| Compound | Space group | Method | Shear modulus [GPa] | Elastic modulus [GPa] | Poisson ratio (ν) | Crystal density [g/cm3] | Bulk modulus of elasticity [GPa] | Universal anisotropy factor A$_U$ |
|---|---|---|---|---|---|---|---|---|
| LaYCu2O2S2 | P4mm | DFT-r2SCAN | 36.3 | 96.5 | 0.33 | 5.84 | 92.3 | 1.2 |
| NaCdVO$_4$ | Cmcm | DFT-r2SCAN | 35.8 | 95.0 | 0.33 | 4.44 | 90.7 | 0.33 |